First-principles data

Ir (space group Fm-3m), Ta on Ir's site at the 1/2⟨110⟩ 60° dislocation, Burgers vector 1/2⟨110⟩, line along ⟨110⟩, glide plane (111), one defect per 8.1 Å of line by DFT-PBEsol (remark: the same calculation in r2SCAN missed its lab check in other metals) → defect–dislocation interaction energy, with attraction counted as positive 0.56 eV
the gas-phase dissociative ionization e⁻ + BMe(OEt) → B(OEt) + CH3⁺ + 2 e⁻ by CCSD(T)//ωB97X-D3(BJ) (remark: not checked against measurements) → 0 K thermochemical limit for the reaction 12.09 eV